Calculations on amorphous Al40.5La26Si18.5Ta15 oxide with r2SCAN (remark: a learned potential made the glass) yield a calculated band gap (tail states included) of 4.35 eV.